{"formula": "BaCoSeSO8", "sg": "Cm, #8", "case": "++− spin pattern", "xc": "GGA-PBEsol", "remark": "doubtful", "relative energy vs. the run started with all spins parallel [meV per Co atom]": -1.599}